First-principles data

At the r2SCAN+rVV10 level, (1-102)-oriented α-Al2O3 with 8.2 HF/nm² adsorbed on a previously adsorbate-free surface (periodic surface cell, 1.22 nm² in area) (remark: from a provisional projection) shows a back-bond strength as mean ICOHP before modification, O–Al bonds that stay intact at surface O bonding to 1 added H of -5.51 eV and an ICOHP_avg,after of retained O–Al back bonds for surface O coordinated by 1 added H of -4.12 eV.